Task: estimate the optB88-vdW result for vanadium dioxide(R).
Answer: density of states within about 0.4 eV of the Fermi level 0.541 states/eV per atom, spin polarisation near the Fermi level 82.82 % and largest spin moment on one atom 1.007 μB

Task: estimate the r²SCAN+D3(BJ) result for a neutral Ag vacancy (VAg) (12-fold site) in Ti$_{2}$AgCuAl$_{2}$ in Amm2 (36-atom cell).
Answer: density of states within about 0.4 eV of the Fermi level 0.533 states/eV per atom, spin polarisation near the Fermi level -1.76 %, net spin moment of the cell 16.63 μB and largest spin moment on one atom 1.323 μB

Task: estimate the r2SCAN meta-GGA result for a neutral Ni interstitial in AgNiTe2 in R-3m (28-atom cell).
Answer: density of states within about 0.4 eV of the Fermi level 0.547 states/eV per atom

Q: What does r2SCAN meta-GGA give for Ru replacing Ti (RuTi) in C54 titanium disilicide (1 in 12)?
A: The density of states within about 0.4 eV of the Fermi level is 0.311 states/eV per atom.

Task: estimate the HSEsol result for neutral antisite Pt on the La sublattice (PtLa) in LaPt$_{4}$Zn$_{2}$Al in R$\bar{3}$m (32-atom cell).
Answer: density of states within about 0.4 eV of the Fermi level 0.340 states/eV per atom

Task: estimate the r2SCAN meta-GGA result for neutral antisite Sn on the As sublattice (SnAs) in Ta$_{4}$SnC$_{2}$As in P$\bar{6}$m2 (32-atom cell).
Answer: density of states within about 0.4 eV of the Fermi level 0.375 states/eV per atom

Task: estimate the HSE06 hybrid DFT result for Co$_{2}$CuAgAl$_{4}$ in C222.
Answer: density of states within about 0.4 eV of the Fermi level 0.110 states/eV per atom, highest zone-centre vibration of the computed cell 486.9 cm⁻¹ and energy of mixing from CoCuAl2 and CoAgAl2 in the Cmme structure 9.390 meV/atom

Q: What does r²SCAN+D3(BJ)-ATM give for Zr$_{4}$GaGe$_{7}$ in C2?
A: The density of states within about 0.4 eV of the Fermi level is 0.222 states/eV per atom.